Computed values

Sb4(P2Se6)3 (P21/c), substitutional As impurity at the Se site, 4e site at (0.16, 0.65, 0.11), most favorable growth conditions for the defect by r²SCAN+rVV10 with HSE06 band edges -> formation energy ΔE_f with the Fermi level at the center of the bandgap 0.57 eV
ordered Ga0.5Al0.5F3 (R-3), substitutional Mg impurity at the Al site, in the growth limit that most favours this defect by r²SCAN with HSE06 band edges (remark: further charges may be stable) -> formation energy ΔE_f with the Fermi level at the center of the bandgap -0.21 eV
AgAlSeS (Cc), S on Al's site, in the growth that favours it most by r²SCAN with HSE06 band edges -> formation energy ΔE_f with the Fermi level at the center of the bandgap 2.81 eV
AgScSe2 (P-3m1), substitutional As impurity at the Se site, in the growth limit that most favours this defect by r²SCAN with HSE06 band edges -> formation energy ΔE_f with the Fermi level at the center of the bandgap 1.06 eV
indium(II) telluride (R3m), vacant Te site, Wyckoff 3a (0, 0, 0.49), at the chemical potential limit that most favors the defect by r²SCAN+rVV10 with HSE06 band edges (remark: further charges may be stable) -> formation energy ΔE_f with the Fermi level at the center of the bandgap 1.44 eV
wurtzite cadmium monosulfide (P63mc), S-on-Cd antisite, in the growth limit that most favours this defect by r²SCAN+rVV10 with HSE06 band edges -> formation energy ΔE_f with the Fermi level at the center of the bandgap 2.06 eV
BaLa2ZnS5 (I4/mcm), substitutional N impurity at the S site, 16l Wyckoff site, x = 0.15, y = 0.65, z = 0.36, chemical potential limit most favouring the defect by r²SCAN with HSE06 band edges -> formation energy ΔE_f with the Fermi level at the center of the bandgap 1.81 eV
FeSi-type RuGe, substitutional As impurity at the Ge site, in the growth limit that most favours this defect by r²SCAN with HSE06 band edges (remark: further charges may be stable) -> formation energy ΔE_f with the Fermi level at the center of the bandgap 0.44 eV
ordered ZnSe0.75S0.25 (P-43m), S-on-Zn antisite, in the growth limit that most favours this defect by r²SCAN with HSE06 band edges -> formation energy ΔE_f with the Fermi level at the center of the bandgap 2.39 eV
anhydrous calcium tartrate (C2/c), vacant C site, Wyckoff position 8f (0.17, 0.19, 0.78), chemical potentials set by the host's decomposition products by r²SCAN+rVV10 with HSE06 band edges (remark: further charges may be stable) -> formation energy ΔE_f with the Fermi level at the center of the bandgap 0.43 eV
Sr3Te2S (I4/mmm), vacant Te site, in the growth limit that most favours this defect by r²SCAN+rVV10 with HSE06 band edges (remark: further charges may be stable) -> formation energy ΔE_f with the Fermi level at the center of the bandgap -0.42 eV
BaAs2 (Pc), substitutional Si impurity at the As site, Wyckoff 2a (0.11, 0.49, 0.24), at the chemical potential limit that most favors the defect by r²SCAN+rVV10 with HSE06 band edges -> formation energy ΔE_f with the Fermi level at the center of the bandgap 1.34 eV
In2Se2S (C2/m), S self-interstitial, in the growth limit that most favours this defect by r²SCAN+rVV10 with HSE06 band edges (remark: further charges may be stable; The perfect crystal gains by a distortion that a defect or a carrier set off in another calculation, so it is probably unstable at 0 K, and these numbers are for the undistorted form) -> formation energy ΔE_f with the Fermi level at the center of the bandgap 0.22 eV
Ba5Re3O15Cl (P63cm), substitutional K impurity at the Ba site, 6c site at fractional coordinates (0.26, 0, 0.24), growth optimized for forming this defect by r²SCAN with HSE06 band edges -> formation energy ΔE_f with the Fermi level at the center of the bandgap 0.94 eV
Sc2W3O12 (Pbcn), Nd on Sc's site, in the growth that favours it most by r²SCAN with HSE06 band edges -> formation energy ΔE_f with the Fermi level at the center of the bandgap 0.74 eV
gallium orthovanadate (C2/m), O self-interstitial, in the growth limit that most favours this defect by r²SCAN with HSE06 band edges -> formation energy ΔE_f with the Fermi level at the center of the bandgap 2.75 eV